DFT results

compound & theory & remark & result \\
\hline
HfN(100)/BeO(11$\bar{2}$0) interface & r2SCAN+rVV10 with HSE06 band edges & this method failed a lab check: a barrier's change between two metals on one substrate & electron barrier 4.19 eV; hole barrier 5.40 eV \\
I-4 Ni3P(110) on I-42m Cu2ZnSiTe4(001) & r2SCAN+rVV10 & this method failed a lab check: work of separation & work of separation 1.16 J/m² \\